DFT results

crystal	functional	remark	result
tetragonal MgSb₂O₆(101) with an orthorhombic Si₂N₂O(110) overlayer	r2SCAN+rVV10	-	work of separation 2.31 J/m²; minimum interfacial distance 1.60 angstrom; dipole potential step across the interface 0.486 eV
tetragonal MgF₂(110) with a cubic CoAl(100) overlayer	r2SCAN+rVV10	this method failed a lab check: work of separation	work of separation 1.07 J/m²
hexagonal Nb₂AlC(0001) with a cubic Ir(111) overlayer	r2SCAN+rVV10	-	work of separation 6.40 J/m²; minimum interfacial distance 2.51 angstrom; ΔΦ (Ir relative to Nb₂AlC) 0.814 eV
cubic Si(100) with a rhombohedral CaCN₂(011̄2) overlayer	r2SCAN+rVV10	-	work of separation 0.825 J/m²; minimum interfacial distance 1.94 angstrom; dipole potential step across the interface -2.42 eV
Fm-3m NaBr(110) on Ia-3d Y3Al5O12(100), fit 3	r2SCAN+rVV10	-	work of separation 0.869 J/m²; minimum interfacial distance 2.17 angstrom; dipole potential step across the interface 0.0710 eV
cubic Ca₃BiN(110) with an orthorhombic BaMgF₄(010) overlayer	r2SCAN+rVV10	-	work of separation 0.875 J/m²; minimum interfacial distance 2.28 angstrom; dipole potential step across the interface 1.03 eV
rhombohedral Ba₃As₂O₈(011̄2) with a cubic Na₂Se(110) overlayer, lattice match 2	r2SCAN+rVV10	-	work of separation 0.614 J/m²; minimum interfacial distance 2.27 angstrom; dipole potential step across the interface 0.963 eV
cubic Al(111) with a hexagonal NbN(101̄0) overlayer	r2SCAN+rVV10	-	work of separation 1.92 J/m²; minimum interfacial distance 1.89 angstrom; ΔΦ (NbN relative to Al) 1.51 eV
F-43m InP(111)B on P63mc CdS(0001)A	r2SCAN+rVV10	-	work of separation 1.99 J/m²; minimum interfacial distance 2.54 angstrom; dipole potential step across the interface 0.322 eV
monoclinic V₂O₅(001) with a rhombohedral Sb₂Te₃(0001) overlayer	r2SCAN+rVV10	-	work of separation 0.405 J/m²; minimum interfacial distance 2.96 angstrom; dipole potential step across the interface -2.72 eV
rhombohedral CdCl₂(0001) with a cubic K₂O(111) overlayer	r2SCAN+rVV10	-	work of separation 0.256 J/m²; minimum interfacial distance 3.10 angstrom; dipole potential step across the interface -2.00 eV
Fm-3m HfN(100) on F-43m BN(100)	r2SCAN+rVV10	this method failed a lab check: work of separation	work of separation 3.12 J/m²
trigonal Ba₃MgNb₂O₉(011̄1) with a cubic BaO(100) overlayer	r2SCAN+rVV10	-	work of separation 2.92 J/m²; minimum interfacial distance 1.97 angstrom; dipole potential step across the interface -2.30 eV
Pm-3m Ni3Si(110) on Fm-3m Cu(110), fit 3	r2SCAN+rVV10	-	work of separation 4.84 J/m²; minimum interfacial distance 2.43 angstrom; ΔΦ (Ni₃Si relative to Cu) -0.369 eV
cubic BaSnO₃(100) with a cubic KZnF₃(100) overlayer	r2SCAN+rVV10	-	work of separation 2.18 J/m²; minimum interfacial distance 1.93 angstrom; dipole potential step across the interface 1.68 eV
rhombohedral SrSn₂As₂(0001) with a cubic TiN(100) overlayer	r2SCAN+rVV10	-	work of separation 0.577 J/m²; minimum interfacial distance 3.02 angstrom; ΔΦ (TiN relative to SrSn₂As₂) -0.931 eV
P63mc AlN(10-10) on Fm-3m SrSe(100)	r2SCAN+rVV10	-	work of separation 0.733 J/m²; minimum interfacial distance 2.57 angstrom; dipole potential step across the interface 0.848 eV
cubic HfN(100) with a cubic ScS(100) overlayer	r2SCAN+rVV10	-	work of separation 1.03 J/m²; minimum interfacial distance 2.50 angstrom; ΔΦ (ScS relative to HfN) 0.728 eV
tetragonal Ba₂ZrO₄(001) with a cubic KZnF₃(100) overlayer	r2SCAN+rVV10	-	work of separation 2.44 J/m²; minimum interfacial distance 1.91 angstrom; dipole potential step across the interface 1.65 eV
trigonal Tm₂O₂S(0001) with a GaSe(0001) [P6̄m2] overlayer	r2SCAN+rVV10	-	work of separation 0.459 J/m²; minimum interfacial distance 3.32 angstrom; dipole potential step across the interface -0.497 eV
tetragonal PbTiO₃(100) with a cubic ZnSe(110) overlayer	r2SCAN+rVV10	-	work of separation 0.572 J/m²; minimum interfacial distance 2.01 angstrom; dipole potential step across the interface 0.503 eV
trigonal BaZnO₂(101̄0) with a trigonal MgBr₂(0001) overlayer	r2SCAN+rVV10	-	work of separation 0.254 J/m²; minimum interfacial distance 2.90 angstrom; dipole potential step across the interface -0.597 eV
cubic MgSe₂(100) with a cubic SrSe(100) overlayer	r2SCAN+rVV10	-	work of separation 0.692 J/m²; minimum interfacial distance 2.98 angstrom; dipole potential step across the interface -1.65 eV
cubic HgF₂(100) with a tetragonal MoB(001) overlayer	r2SCAN+rVV10	this method failed a lab check: work of separation	work of separation 2.19 J/m²
cubic LiCl(100) with a cubic Mo(100) overlayer	r2SCAN+rVV10	this method failed a lab check: work of separation	work of separation 0.692 J/m²
cubic CsH(100) with a trigonal TiTe₂(0001) overlayer	r2SCAN+rVV10	this method failed a lab check: work of separation	work of separation 0.298 J/m²
cubic Cu(111) with a W(110) [Im3̄m] overlayer, lattice match 3	r2SCAN+rVV10	-	work of separation 4.20 J/m²; minimum interfacial distance 2.49 angstrom; ΔΦ (W relative to Cu) 0.246 eV
cubic MnS(100) with a tetragonal SnO(001) overlayer	r2SCAN+rVV10	-	work of separation 0.629 J/m²; minimum interfacial distance 3.08 angstrom; dipole potential step across the interface -0.596 eV
tetragonal LaSF(001) with an orthorhombic Sb₂S₃(100) overlayer	r2SCAN+rVV10	-	work of separation 0.257 J/m²; minimum interfacial distance 3.00 angstrom; dipole potential step across the interface -0.448 eV
orthorhombic PtGe(011) with a cubic VN(100) overlayer	r2SCAN+rVV10	-	work of separation 1.32 J/m²; minimum interfacial distance 2.00 angstrom; ΔΦ (VN relative to PtGe) -1.06 eV
R-3c CaCO3(21-34) on R-3 Y6WO12(10-11), fit 2	r2SCAN+rVV10	-	work of separation 1.81 J/m²; minimum interfacial distance 2.19 angstrom; dipole potential step across the interface 0.397 eV
trigonal CaMg₂N₂(0001) with a cubic NdMg₂(111) overlayer	r2SCAN+rVV10	this method failed a lab check: work of separation	work of separation 1.36 J/m²